DFT results

Compound; System; Theory; Remark; Interatomic distance across the newly formed Si–O bond in the relaxed product [Å]
model SiOCH: methylated a-SiO2, 2.8 Si-CH3 nm⁻², 1.4 OH nm⁻²; reaction OH* + BuPO3H2 → O2P(OH)Bu* + H2O (BuPO3H2 = butylphosphonic acid), A = 1.45 nm² per cell; r2SCAN+rVV10; "one patch of a glass that a learned potential made; the slab may have a lower form"; 1.62